First-principles data

When a (112̄0) thin film of ordered Ba₀.₈Ca₀.₂Te (slab thickness ca. 10 Å, Miller indices {110} in the underlying cubic lattice, Pb substitution at the outermost Ba positions) is calculated with DFT-PBEsol, the ionization potential is 5.04 eV.
When the (110) facet of orthorhombic AgBi₃O₄Br₂ [Amm2, No. 38] (5.9-Å-thick slab) is calculated with DFT (r2SCAN), the ionization potential is 5.20 eV.
We ran MS0 on the (001) facet of monoclinic MgRuO₄ [P2₁/c, No. 14] (5.0-Å-thick slab) and found that its ionization potential is 5.69 eV.
When the (100) facet of tetragonal CaBiO₂I [I4mm, No. 107] (8.0-Å-thick slab) is calculated with TASK, the ionization potential is 5.43 eV.